{"formula": "TaNb2", "sg": "Cmmm", "xc": "PBEsol", "lowest zone-centre optic mode frequency (negative when imaginary) [cm^-1]": 98.04}
{"formula": "ZrHf₂Te₅Se", "sg": "Cm, #8", "xc": "LDA", "N(E) within ~0.4 eV of EF [states/eV per atom]": 0.285}
{"formula": "InYAgNaI₆", "sg": "R3, #146", "xc": "PBEsol", "static dielectric constant": 11.9}
{"formula": "Cs3RbCu2P2", "sg": "Pm", "xc": "PET-MAD-S 1.6 (machine-learned potential)", "bulk modulus B0 [GPa]": 25}
{"formula": "Zn₃AgKO₄", "sg": "Cm, #8", "case": "biaxially strained by +0.8% in the (010) plane", "xc": "PBEsol", "theoretical Eg (direct) [eV]": 0.292}
{"formula": "In₃MoNb₂Hf₆", "sg": "Cmmm, #65", "xc": "PBEsol", "elastic Debye temperature θD [K]": 268.4}
{"formula": "Fe₂TlNaSe₄", "sg": "C2, #5", "xc": "r2SCAN", "remark": "doubtful: it relaxed to a cell whose proportions differ from the given one's by over 8%", "total magnetic moment per atom [μB/atom]": 0.00}
{"formula": "RuHfC", "sg": "P6̄2m, #189", "xc": "r2SCAN", "N(E) within ~0.2 eV of EF [states/eV per atom]": 0.472}